Computed values

gallium nitride, H at an interstitial site adjacent to a F-on-N substitution, total magnetization (μB): 0 for q = +3, 1 for q = +2 by DD-r2SCAN (remark: one charge is never the lowest (negative U); the pair isn't bound at some charges; such values missed their lab check) -> lattice relaxation energy in charge state +3, starting from the relaxed structure of charge state +2 1.30 eV